[r2SCAN+rVV10] H-covered Si(001)-2×1 with unrebonded SB steps, reaction SiH2(g) + H* → SiH3* (insertion in a surface bond) at a surface Si atom at a step's edge, 4.73 nm² surface cell (remark: a structure isn't fully relaxed): zero-point correction to E_ads before reaction = 0.11 eV, ZPE contribution to the overall reaction energy, from the separated reactants to the product = 0.17 eV